- low-density a-InGaZnO4 (ρ = 5.53 g/cm³), 24 Ga atoms, non-defective cell, melt-quench realization 8: HSE06 on r2SCAN geometries (remark: such values missed their lab check; a learned potential made the glass) all-site mean magnitude of C_Q (eQV_zz/h) for ⁷¹Ga 16.8 MHz, mean absolute ⁷¹Ga quadrupolar coupling constant C_Q over the 20 sites coordinated by 4 O atoms 16.6 MHz, mean absolute ⁷¹Ga quadrupolar coupling constant C_Q over the 4 sites coordinated by 5 O atoms 17.7 MHz